Calculated properties

Q: What does MACE-MPA-0 (machine-learned potential) give for Cd₃P₂O₈ in No. 2?
A: The lowest q = 0 optical phonon frequency ν_opt (minus sign if imaginary) is -26.42 cm⁻¹.

Q: What does DFT-PBEsol give for NiAuSn₂ in No. 11?
A: The lowest q = 0 optical phonon frequency ν_opt (minus sign if imaginary) is 60.77 cm⁻¹.

Task: estimate the DFT-PBEsol result for Ba₂PbTiO₆ in No. 225 (under biaxial strain of +3% in the (001) plane, other dimensions fixed).
Answer: lowest q = 0 optical phonon frequency ν_opt (minus sign if imaginary) -52.95 cm⁻¹

Task: estimate the PET-MAD-S 1.6 (machine-learned potential) result for YScSb in No. 129.
Answer: lowest q = 0 optical phonon frequency ν_opt (minus sign if imaginary) 81.77 cm⁻¹

Task: estimate the DFT-PBEsol result for IrCoNi₂Al₄ in No. 107.
Answer: lowest q = 0 optical phonon frequency ν_opt (minus sign if imaginary) 137.5 cm⁻¹

Q: What does DFT-PBEsol give for TaAg₂Al₂Ge in No. 139?
A: The lowest q = 0 optical phonon frequency ν_opt (minus sign if imaginary) is -43.71 cm⁻¹.

Task: estimate the MACE-MPA-0 (machine-learned potential) result for Nb15Mn in Cmmm.
Answer: lowest q = 0 optical phonon frequency ν_opt (minus sign if imaginary) 79.98 cm⁻¹

Q: What does DFT (r2SCAN) give for LiNdSe₂ in No. 166?
A: The lowest q = 0 optical phonon frequency ν_opt (minus sign if imaginary) is 117.8 cm⁻¹.

Task: estimate the DFT (r2SCAN) result for hcp Cu in P63/mmc (+4.5% biaxial strain in the (0001) plane).
Answer: lowest q = 0 optical phonon frequency ν_opt (minus sign if imaginary) 126.5 cm⁻¹

Task: estimate the CHGNet 0.3.0 (machine-learned potential) result for CaMn₂NbO₆ in No. 1.
Answer: lowest q = 0 optical phonon frequency ν_opt (minus sign if imaginary) 115.5 cm⁻¹

Task: estimate the PET-OMat-S (machine-learned potential) result for NaHg₂AlS₄ in No. 121.
Answer: lowest q = 0 optical phonon frequency ν_opt (minus sign if imaginary) 15.60 cm⁻¹

Q: What does SevenNet-0 (machine-learned potential) give for Sr2YRuO6 in C2/m?
A: The lowest q = 0 optical phonon frequency ν_opt (minus sign if imaginary) is 72.50 cm⁻¹.

Q: What does DFT-PBEsol give for B₂PAs in No. 156?
A: The lowest q = 0 optical phonon frequency ν_opt (minus sign if imaginary) is 169.3 cm⁻¹, the one-third of the trace of the high-frequency dielectric tensor is 9.497, the orientationally averaged refractive index in the long-wavelength limit is 3.082 and the Δn (ne − no) is 0.111.

Task: estimate the SG4 result for Cs2AuP in Cmcm.
Answer: lowest q = 0 optical phonon frequency ν_opt (minus sign if imaginary) 34.31 cm⁻¹

Q: What does DFT-PBEsol give for VPd₅As in No. 123?
A: The lowest q = 0 optical phonon frequency ν_opt (minus sign if imaginary) is 99.20 cm⁻¹.

Task: estimate the GAM result for GaAl3P4 in Pmm2.
Answer: lowest q = 0 optical phonon frequency ν_opt (minus sign if imaginary) 103.8 cm⁻¹, one-third of the trace of the high-frequency dielectric tensor 7.802 and orientationally averaged refractive index in the long-wavelength limit 2.793

Q: What does hybrid DFT (HSE06) give for K₂Cd in No. 191?
A: The lowest q = 0 optical phonon frequency ν_opt (minus sign if imaginary) is -36.90 cm⁻¹.

Task: estimate the rVV10 result for C₂₀H₁₈ in No. 5 (pressurized to 1.5 GPa).
Answer: lowest q = 0 optical phonon frequency ν_opt (minus sign if imaginary) 53.67 cm⁻¹

Task: estimate the r²SCAN+D3(BJ) result for C₉H₉ClO₃ in No. 4 (pressurized to 0.5 GPa).
Answer: lowest q = 0 optical phonon frequency ν_opt (minus sign if imaginary) 21.78 cm⁻¹

Q: What does GAM give for Ga2BN3 in Imm2 (at 5 GPa)?
A: The lowest q = 0 optical phonon frequency ν_opt (minus sign if imaginary) is 160.6 cm⁻¹.

Q: What does DFT-PBEsol give for CoAgCu₂Al₆ in No. 156?
A: The lowest q = 0 optical phonon frequency ν_opt (minus sign if imaginary) is 82.29 cm⁻¹.

Task: estimate the PET-OMAD-S (machine-learned potential) result for Al₅N₄As in No. 166.
Answer: lowest q = 0 optical phonon frequency ν_opt (minus sign if imaginary) 88.98 cm⁻¹

Task: estimate the DFT (r2SCAN) result for MgMn3Te4 in P-43m (remark: not the ground state; doubtful: the pseudopotential, basis or grid may have caused an error).
Answer: lowest q = 0 optical phonon frequency ν_opt (minus sign if imaginary) -89.11 cm⁻¹

Task: estimate the PET-OMat-S (machine-learned potential) result for Ga₅Al₃Sb₅As₃ in No. 6.
Answer: lowest q = 0 optical phonon frequency ν_opt (minus sign if imaginary) 34.62 cm⁻¹